First-principles data

gaseous In(NMe2)2, name: bis(dimethylamido)indium by binary-encounter-Bethe (BEB) theory on Hartree-Fock orbitals with an ωB97M-V threshold (remark: not checked against measurements; its ionization threshold is unsure) → electron-impact TICS at 50 eV 18.7 Å², electron-impact TICS at 70 eV 19.9 Å², electron-impact TICS at 100 eV 19.5 Å², electron-impact TICS at 200 eV 15.7 Å², electron-impact TICS at 500 eV 9.38 Å², electron-impact TICS at 1000 eV 5.74 Å²
gaseous La(iPrCp)2, name: bis(isopropylcyclopentadienyl)lanthanum by binary-encounter-Bethe (BEB) theory on Hartree-Fock orbitals with an ωB97M-V threshold (remark: not checked against measurements; Hartree-Fock's electronic state may differ from DFT's) → electron-impact TICS at 50 eV 40.9 Å², electron-impact TICS at 70 eV 42.7 Å², electron-impact TICS at 100 eV 41.1 Å², electron-impact TICS at 200 eV 32.1 Å², electron-impact TICS at 500 eV 18.6 Å², electron-impact TICS at 1000 eV 11.3 Å²